1. amorphous In-Zn oxide (In:Zn = 2:1), In atom (bonded to 4 O; to 5 O without the defect; 2.74 Å from the defect) at an O vacancy (charge +2; the missing O was bonded to 3 In and 1 Zn; nearest metals In at 2.1 Å, In at 2.2 Å, Zn at 2.3 Å, In at 2.7 Å and Zn at 3.2 Å): HSE06 on r²SCAN geometries (remark: such values missed their lab check, which had only other elements; a learned potential made the glass; includes a lasting rearrangement of the glass) indium-115 quadrupolar coupling C_Q -372 MHz
2. non-crystalline In–Ga–Zn oxide with [In]:[Ga]:[Zn] = 1:4:1, In atom (bonded to 6 O; 3.79 Å from the defect) at interstitial H (charge -1; as H on metal; nearest metals In at 1.9 Å, In at 2.0 Å, Zn at 2.8 Å, In at 2.9 Å and Ga at 3.2 Å): HSE06 on r²SCAN geometries (remark: such values missed their lab check, which had only other elements; a learned potential made the glass; usually not the lowest form at this charge) indium-115 quadrupolar coupling C_Q -190 MHz